Compound	Symmetry	Functional	Remark	Magnetic moment per atom [Bohr magnetons per atom]
monoclinic Cu3KO6Zr2	#12	HSEsol	-	0.00
tetragonal Al2Se2Te	#109	r2SCAN+rVV10	-	0.00
Li24Zr15N28	P3	r2SCANh	-	0.00
tetragonal gallium vanadate	#131	r2SCAN	-	0.00
tetragonal LaPtZr2	#133	r2SCAN	the magnetic order is undecided	0.00
triclinic Al3In5N10SnZn	#1	r2SCAN	-	0.00
tetragonal Bi12Cu6O14Se6Y	#99	r2SCAN+rVV10	-	0.00
tetragonal H5Li5Pd3	#123	r2SCAN	-	0.00
trigonal tungsten sulfoselenide	#159	optB86b-vdW	-	0.00
orthorhombic Al2CoSiTi2	#63	r2SCAN	-	0.42
tetragonal CoIr4	#87	r2SCAN	the magnetic order is undecided	0.00
monoclinic S8Si3Zr	#14	r2SCAN+rVV10	-	0.00
NaCa2CoN3	Cmcm	r2SCAN	-	0.00
Al24SnGe4TcO48	C2	r2SCAN	the magnetic order is undecided	0.04
monoclinic Cs2PbTl2	#15	r2SCAN	-	0.00
tetragonal GeLa2Te	#131	r2SCAN+rVV10	-	0.00
trigonal Nb2PtS6	#164	r2SCAN	the magnetic order is undecided	0.17
tetragonal B2Co5Hf2Mn	#127	r2SCAN	the magnetic order is undecided	0.55
monoclinic Al9Rh3Sc2	#15	r2SCAN	-	0.00
trigonal cadmium tin arsenide	#156	r2SCAN+rVV10	-	0.00
cubic CdTe4Zn3	#215	HSEsol	-	0.00
rhombohedral CsIn11Ni9Rb	#160	r2SCAN+rVV10	-	0.00
Dy2Ru2GaSi3	Pm	r2SCAN	4f moments left out	0.00
PbGd15O24	P-1	r2SCAN	the magnetic order is undecided	0.00
orthorhombic NiO3Th	#62	r2SCAN+U	-	0.00
monoclinic AuNb3Pd2Pt6	#12	r2SCAN	-	0.00
monoclinic Ag2CdS4Si	#7	r2SCAN	-	0.00
tetragonal Cs2HgO2	#139	r2SCAN+rVV10	-	0.00
tetragonal Fe4N3	#139	r2SCAN	-	1.77
monoclinic Cd12GeHg5S12Se6	#8	r2SCAN+rVV10	-	0.00
zinc-blende gallium(III) arsenide	#216	r2SCAN	-	0.00
rhombohedral Ba23Bi15NO64Ra	#160	PBEsol	-	0.00